Calculated properties

Crystal  Symmetry  System  Functional  Remark  Result
LaPbSbO6  #149  -  DD-RSH-CAM  -  computed E_gap 5.03 eV
Hg6S5Se  P31m  -  DFT (PBEsol)  -  softest optical mode frequency at q = 0 (negative if unstable) 23.58 1/cm; Tr(κ_L)/3 at 300 K 1.085 W/m·K; 300 K lattice thermal conductivity (LTC) transverse to the c axis 1.023 W/m·K; lattice contribution to the c-axis thermal conductivity at 300 K 1.208 W/m·K; average κ_L at 300 K (isotopically pure) 1.087 W/m·K
Sn3C3Pb2  #160  -  hybrid DFT (HSE06)  -  electronic DOS in a window of about ±0.4 eV centered on the Fermi energy 0.250 states/eV per atom
CdAlNO  #26  -  MVS  -  harmonic average of the effective mass of holes over crystal directions 1.079 m_0
RbAgC2  #123  with the lattice vectors of KAgC2  rMS-RPBEl  -  computed minimum vertical band gap 2.919 eV
Mn3HgTe4  #1  ε_[010] = -3%, uniaxial  HSE12s  -  mean atomic volume 33.3 Å³/atom
ordered In0.75Al0.25As  #156  under biaxial strain of -0.75% in the (0001) plane  PET-OMAD-S (machine-learned potential)  -  strain energy E_s 1.154 meV per atom; mean biaxial stress (tension positive) -0.929 GPa
Y4VP2Se  #10  -  PBEsol+SOC  -  magnetic moment 0.49 μB/atom
Ni2CuIn  P4/mmm  -  HSE12s  without LO-TO splitting  highest optical phonon frequency at Γ 235 1/cm
LiIBr2  #12  -  AM05  -  mean atomic volume 32.5 Å³/atom
Zn4Si  #87  with the lattice vectors of Al4Si  hybrid DFT (HSE06)  -  computed E_gap 0.00 eV
RuAl2  Fddd  -  DFT-LDA  -  mean atomic volume 13.4 Å³/atom
TiIrGe  #187  ε_[0001] = -0.75%, uniaxial  DFT (PBEsol)  -  mean atomic volume 14.6 Å³/atom
TaCu2  #139  -  BEEF-vdW  -  ab-plane ρ × λ 5.266 10⁻¹⁶ Ω m²; ρλ along the c-axis 8.199 10⁻¹⁶ Ω m²
Na2Bi2O2SSe  #99  -  DFT (PBEsol)  -  m_e* 0.24 m_0
FrFeF6  #148  -  HISS  -  softest optical mode frequency at q = 0 (negative if unstable) 10.14 1/cm
TiSn2Se6  C2/m  -  HSE06+D3(BJ)  doubtful: it includes the strain energy of another functional's geometry  enthalpy of formation -0.66 eV per atom
BaCa3Zn4Ge4  #12  ε_[001] = -0.8%, uniaxial  PET-OMAD-S (machine-learned potential)  -  strain energy E_s 0.588 meV per atom; σ (uniaxial, tension positive) -1.045 GPa
ordered Rb0.5Li0.5Cl  #129  ε_[001] = +2.4%, uniaxial  r2SCAN+D3(BJ)  -  softest optical mode frequency at q = 0 (negative if unstable) 41.15 1/cm; average high-frequency dielectric constant 2.449; zero-frequency electronic refractive index (directional average) 1.565; double refraction (n_e − n_o) -0.018
ordered BeTe0.25S0.75  #6  -  MACE-MPA-0+D3(BJ) (machine-learned potential)  -  polycrystalline shear modulus in the Voigt-Reuss-Hill approximation 20.61 GPa; Young's modulus E in the Hill approximation 51.14 GPa; ω_max(Γ) of the simulation cell 577.3 1/cm; energy of mixing ΔE_mix (reference states: BeTe and BeS, both in space group R-3m) 53.93 meV per atom; ν (Hill average) 0.241
Cs2ZnCl2Br2  I4/mmm  -  hybrid DFT (HSE06)  -  elastic stiffness coefficient c33 25.67 GPa; elastic stiffness coefficient c44 3.12 GPa; ν (Hill average) 0.308; longitudinal wave velocity of the polycrystalline aggregate 2.413 km s⁻¹; polycrystalline transverse sound velocity 1.270 km s⁻¹; Debye temperature (elastic) 130.5 K
AgSbSn  #107  -  WC  doubtful  Fermi velocity averaged over the Fermi surface 7.836 10⁵ m/s
Sc2InN3  Immm  -  hybrid DFT (HSE06)  -  computed minimum vertical band gap 2.905 eV
MgGeTe2  #166  -  optB88-vdW  without LO-TO splitting  highest optical phonon frequency at Γ 215 1/cm